* IrRh (space group C2/m, No. 12): r²SCAN unscreened plasma energy of free electrons 8.59 eV, least unscreened plasma energy over polarisations 7.19 eV, plasmonic quality −ε1/ε2 at 633 nm 0.80, sunlight absorbed by an opaque piece 18 %, daylight through a 10 nm film 8 %, width of hyperbolic range 0.00 eV
* Nb$_2$AsP (space group Imm2, No. 44): r²SCAN unscreened plasma energy of free electrons 1.68 eV, least unscreened plasma energy over polarisations 0.95 eV, lowest plasmon 20.72 eV, sunlight absorbed by an opaque piece 49 %, daylight through a 10 nm film 22 %, width of hyperbolic range 0.00 eV
* Sn$_5$AgMg$_6$ (space group Cmmm, No. 65): r²SCAN unscreened plasma energy of free electrons 6.20 eV, least unscreened plasma energy over polarisations 6.09 eV, lowest plasmon 12.67 eV, plasmonic quality −ε1/ε2 at 633 nm 1.5, sunlight absorbed by an opaque piece 18 %, daylight through a 10 nm film 22 %
* Nb$_2$CAs MAX phase: r²SCAN unscreened plasma energy of free electrons 5.10 eV, least unscreened plasma energy over polarisations 4.85 eV, lowest plasmon 21.44 eV, plasmonic quality −ε1/ε2 at 633 nm 0.07, sunlight absorbed by an opaque piece 43 %, daylight through a 10 nm film 24 %
* IrCoYB$_2$ (space group I$\bar{4}$m2, No. 119): r²SCAN unscreened plasma energy of free electrons 4.60 eV, least unscreened plasma energy over polarisations 4.08 eV, lowest plasmon 15.33 eV, sunlight absorbed by an opaque piece 49 %, daylight through a 10 nm film 32 %, width of hyperbolic range 0.00 eV
* SnIn$_2$ (space group R$\bar{3}$m, No. 166): r²SCAN unscreened plasma energy of free electrons 8.23 eV, least unscreened plasma energy over polarisations 7.30 eV, lowest plasmon 12.03 eV, plasmonic quality −ε1/ε2 at 633 nm 1.4, sunlight absorbed by an opaque piece 16 %, daylight through a 10 nm film 11 %
* Zn$_2$Pt$_2$Sr (space group I4/mmm, No. 139): r²SCAN unscreened plasma energy of free electrons 3.84 eV, least unscreened plasma energy over polarisations 3.74 eV, plasmonic quality −ε1/ε2 at 633 nm 0.97, sunlight absorbed by an opaque piece 33 %, daylight through a 10 nm film 32 %, width of hyperbolic range 0.00 eV
* Ga$_2$Mg$_4$Ba (space group Cmmm, No. 65): r²SCAN unscreened plasma energy of free electrons 4.93 eV, least unscreened plasma energy over polarisations 4.73 eV, lowest plasmon 11.03 eV, plasmonic quality −ε1/ε2 at 633 nm 0.37, sunlight absorbed by an opaque piece 35 %, daylight through a 10 nm film 24 %
* Ru$_2$TbCP (space group Cmcm, No. 63): r²SCAN unscreened plasma energy of free electrons 3.27 eV, least unscreened plasma energy over polarisations 2.64 eV, lowest plasmon 19.83 eV, sunlight absorbed by an opaque piece 48 %, daylight through a 10 nm film 24 %, width of hyperbolic range 0.09 eV
* Ba3Mg7Al2 (space group R-3m): r²SCAN unscreened plasma energy of free electrons 2.88 eV, lowest plasmon 9.65 eV, plasmonic quality −ε1/ε2 at 633 nm 0.43, sunlight absorbed by an opaque piece 33 %, daylight through a 10 nm film 27 %, width of hyperbolic range 0.00 eV
* Sc6PdSn2 (space group P-62m): r²SCAN unscreened plasma energy of free electrons 2.95 eV, least unscreened plasma energy over polarisations 1.35 eV, lowest plasmon 13.79 eV, sunlight absorbed by an opaque piece 49 %, daylight through a 10 nm film 34 %, width of hyperbolic range 0.00 eV
* Ni$_4$LaSi$_4$ (space group I4/m, No. 87): r²SCAN unscreened plasma energy of free electrons 3.00 eV, least unscreened plasma energy over polarisations 2.89 eV, lowest plasmon 16.09 eV, sunlight absorbed by an opaque piece 49 %, daylight through a 10 nm film 21 %, width of hyperbolic range 0.00 eV
* Zn$_3$Ir$_2$NiLa$_3$ (space group P$\bar{6}$2m, No. 189): r²SCAN unscreened plasma energy of free electrons 3.54 eV, least unscreened plasma energy over polarisations 3.30 eV, lowest plasmon 12.81 eV, plasmonic quality −ε1/ε2 at 633 nm 0.05, sunlight absorbed by an opaque piece 39 %, daylight through a 10 nm film 21 %
* NbTa$_2$Sc$_3$C$_6$ (space group C2/m, No. 12): r²SCAN unscreened plasma energy of free electrons 3.61 eV, least unscreened plasma energy over polarisations 3.46 eV, lowest plasmon 21.65 eV, sunlight absorbed by an opaque piece 51 %, daylight through a 10 nm film 30 %, width of hyperbolic range 0.00 eV
* GaZn$_4$Rh (space group C2/c, No. 15): r²SCAN unscreened plasma energy of free electrons 3.74 eV, least unscreened plasma energy over polarisations 3.61 eV, lowest plasmon 14.47 eV, sunlight absorbed by an opaque piece 40 %, daylight through a 10 nm film 17 %, width of hyperbolic range 0.00 eV
* PdLa$_3$ (space group Pnma, No. 62): r²SCAN unscreened plasma energy of free electrons 2.05 eV, least unscreened plasma energy over polarisations 1.92 eV, lowest plasmon 10.64 eV, plasmonic quality −ε1/ε2 at 633 nm 0.74, sunlight absorbed by an opaque piece 33 %, daylight through a 10 nm film 30 %
* InPd$_5$Si (space group P4/mmm, No. 123): r²SCAN unscreened plasma energy of free electrons 5.27 eV, least unscreened plasma energy over polarisations 5.20 eV, plasmonic quality −ε1/ε2 at 633 nm 0.27, sunlight absorbed by an opaque piece 37 %, daylight through a 10 nm film 21 %, width of hyperbolic range 0.00 eV
* AgPt$_9$Zr$_2$ (space group P4/mmm, No. 123): r²SCAN unscreened plasma energy of free electrons 4.35 eV, least unscreened plasma energy over polarisations 3.77 eV, sunlight absorbed by an opaque piece 40 %, daylight through a 10 nm film 10 %, width of hyperbolic range 0.00 eV, mean interband ε2 from 800 to 2500 nm 29
* NbRh5 (space group Cmmm): r²SCAN unscreened plasma energy of free electrons 5.30 eV, least unscreened plasma energy over polarisations 4.50 eV, lowest plasmon 9.72 eV, plasmonic quality −ε1/ε2 at 633 nm 0.34, sunlight absorbed by an opaque piece 28 %, daylight through a 10 nm film 10 %
* AlMnP (space group Pnma, No. 62): r²SCAN unscreened plasma energy of free electrons 2.52 eV, least unscreened plasma energy over polarisations 2.07 eV, lowest plasmon 20.58 eV, sunlight absorbed by an opaque piece 47 %, daylight through a 10 nm film 17 %, width of hyperbolic range 0.00 eV
* NiRh2S4 (space group Imma): r²SCAN unscreened plasma energy of free electrons 3.30 eV, least unscreened plasma energy over polarisations 2.92 eV, lowest plasmon 22.32 eV, sunlight absorbed by an opaque piece 46 %, daylight through a 10 nm film 32 %, width of hyperbolic range 0.00 eV
* Ag$_2$YbSe$_2$ (space group P$\bar{3}$m1, No. 164): r²SCAN unscreened plasma energy of free electrons 0.48 eV, least unscreened plasma energy over polarisations 0.41 eV, lowest plasmon 10.23 eV, sunlight absorbed by an opaque piece 75 %, daylight through a 10 nm film 67 %, width of hyperbolic range 0.00 eV
* Sr3Au4Zn2 (space group C2/m): r²SCAN unscreened plasma energy of free electrons 4.30 eV, least unscreened plasma energy over polarisations 3.39 eV, lowest plasmon 7.27 eV, plasmonic quality −ε1/ε2 at 633 nm 0.46, sunlight absorbed by an opaque piece 37 %, daylight through a 10 nm film 37 %
* Y$_4$GeTe$_3$ (space group I4/mmm, No. 139): r2SCAN+rVV10 unscreened plasma energy of free electrons 4.06 eV, least unscreened plasma energy over polarisations 3.23 eV, lowest plasmon 15.82 eV, sunlight absorbed by an opaque piece 59 %, daylight through a 10 nm film 49 %, width of hyperbolic range 0.00 eV
* Rh$_4$La$_3$Ge$_4$ (space group I$\bar{4}$3m, No. 217): r²SCAN unscreened plasma energy of free electrons 1.91 eV, lowest plasmon 13.75 eV, sunlight absorbed by an opaque piece 48 %, daylight through a 10 nm film 24 %, mean interband ε2 from 800 to 2500 nm 28
* GaZr$_6$Sb$_2$ (space group P$\bar{6}$2m, No. 189): r²SCAN unscreened plasma energy of free electrons 2.11 eV, least unscreened plasma energy over polarisations 1.37 eV, lowest plasmon 16.67 eV, plasmonic quality −ε1/ε2 at 633 nm 0.19, sunlight absorbed by an opaque piece 46 %, daylight through a 10 nm film 30 %
* MoW (space group Fd$\bar{3}$m, No. 227): r²SCAN unscreened plasma energy of free electrons 7.49 eV, lowest plasmon 10.90 eV, sunlight absorbed by an opaque piece 36 %, daylight through a 10 nm film 16 %, mean interband ε2 from 800 to 2500 nm 22
* CuTi$_8$C$_4$ (space group C2/m, No. 12): r²SCAN unscreened plasma energy of free electrons 2.28 eV, least unscreened plasma energy over polarisations 1.83 eV, lowest plasmon 15.47 eV, sunlight absorbed by an opaque piece 48 %, daylight through a 10 nm film 36 %, width of hyperbolic range 0.00 eV
* ZnHf$_4$Mg (space group P4/mmm, No. 123): r²SCAN unscreened plasma energy of free electrons 3.49 eV, least unscreened plasma energy over polarisations 2.61 eV, lowest plasmon 15.55 eV, plasmonic quality −ε1/ε2 at 633 nm 0.07, sunlight absorbed by an opaque piece 44 %, daylight through a 10 nm film 22 %
* SnAuCa$_2$ (space group Amm2, No. 38): r²SCAN unscreened plasma energy of free electrons 3.36 eV, least unscreened plasma energy over polarisations 2.04 eV, lowest plasmon 5.79 eV, sunlight absorbed by an opaque piece 46 %, daylight through a 10 nm film 30 %, width of hyperbolic range 0.48 eV
* Sn$_3$Sc$_4$La$_2$O$_2$ (space group I4/mmm, No. 139): r²SCAN unscreened plasma energy of free electrons 1.78 eV, least unscreened plasma energy over polarisations 1.12 eV, lowest plasmon 13.74 eV, sunlight absorbed by an opaque piece 57 %, daylight through a 10 nm film 34 %, width of hyperbolic range 0.00 eV
* Zr$_2$HfYN$_4$ (space group R3m, No. 160): r²SCAN unscreened plasma energy of free electrons 6.70 eV, least unscreened plasma energy over polarisations 6.08 eV, lowest plasmon 2.88 eV, width of clear window above plasmon 0.38 eV, plasmonic quality −ε1/ε2 at 633 nm 5.7, sunlight absorbed by an opaque piece 18 %